Simulation summary

Task: estimate the vdW-DF-C09 result for YSiGeTaO8 [I-4, no. 82] (remark: doubtful: it includes the strain energy of another functional's geometry).
Answer: mixing energy relative to YGe2TaO8 and YSi2TaO8 in the I-4 structure 0.554 meV/atom